First-principles data

[r2SCAN meta-GGA] excess oxygen atom in a-Ru₅₀Zr₅₀, mean over cells, at the highest saddle of the easiest endless path (remark: a learned potential made the glass): nearest-neighbour distance of O = 2.06 angstrom, coordination number of O = 3.7